Compound & Symmetry & Case & Functional & Result \\
\hline
NpIn$_3$ & Pm$\bar{3}$m & - & DFT (PBEsol) & lattice parameter a 4.548 Å \\
BaMg$_2$SbBi & P3m1 & Sn-on-Sb substitution ($\mathrm{Sn_{Sb}}$), 1 of 9 replaced & DFT (r2SCAN) & lattice parameter a 4.837 Å; c 8.258 Å; mean dopant-site bond length (CN = 4) 2.895 Å; lattice volume change on a per-atom basis 0.141 % \\
CuBSSe & I212121 & Si substituting for B, 1 in 10 & DFT (r2SCAN) & lattice parameter a 5.050 Å; lattice constant b 5.260 Å; c 9.495 Å; mean dopant-site bond length (CN = 4) 2.247 Å; lattice volume change on a per-atom basis 2.316 % \\
W$_5$Mo$_4$ & - & (100) surface slab, film thickness ~9 Å & DFT (PBEsol) & lattice parameter a 3.143 Å; lattice constant b 9.429 Å; mean distance to the closest neighbouring atom 2.635 Å; geometric thickness (center to center of the outermost atoms) 7.553 Å \\
BaSc2O4 & I41/amd & - & DFT (r2SCAN) & lattice parameter a 6.678 Å; c 9.440 Å \\
CdHgSeTe & P1 & Ga-on-Hg substitution ($\mathrm{Ga_{Hg}}$) (site 2 of 3), 1 of 9 replaced & DFT (r2SCAN) & lattice parameter a 4.542 Å; lattice constant b 8.964 Å; c 9.990 Å; mean dopant-site bond length (CN = 4) 2.520 Å; lattice volume change on a per-atom basis -0.414 % \\
AlB2-type hafnium diboride & P6/mmm & Zr-on-Hf substitution ($\mathrm{Zr_{Hf}}$), 1 of 8 replaced & DFT (r2SCAN) & lattice parameter a 3.140 Å; c 3.489 Å; mean dopant-site bond length (CN = 12) 2.524 Å; lattice volume change on a per-atom basis 0.516 % \\
HfTiS$_2$Se$_2$ & P2/m & Al-on-Ti substitution ($\mathrm{Al_{Ti}}$), 1 of 4 replaced & r²SCAN+D3(BJ) & lattice parameter a 5.919 Å; lattice constant b 3.579 Å; c 6.200 Å; mean dopant-site bond length (CN = 6) 2.483 Å; lattice volume change on a per-atom basis -0.838 % \\
BaAgBi & P$\bar{6}$m2 & - & DFT (r2SCAN) & lattice parameter a 4.933 Å; c 4.832 Å; density 7.406 g/cm3; mean distance to the closest neighbouring atom 3.144 Å; shortest nearest-neighbor distance 2.848 Å \\
Si$_7$C$_5$ & Pm & - & DFT (r2SCAN) & lattice parameter a 5.219 Å; lattice constant b 2.951 Å; c 9.158 Å \\
Rh$_4$Cu & R$\bar{3}$m & - & DFT (r2SCAN) & lattice parameter a 2.677 Å; c 32.31 Å; density 11.80 g/cm3; mean distance to the closest neighbouring atom 2.639 Å; shortest nearest-neighbor distance 2.613 Å \\
KAuH$_3$ & I4/mmm & Ca-on-K substitution ($\mathrm{Ca_{K}}$), 1 of 8 replaced & DFT (r2SCAN) & lattice parameter a 5.757 Å; c 8.312 Å; mean dopant-site bond length (CN = 12) 2.706 Å; lattice volume change on a per-atom basis -3.830 % \\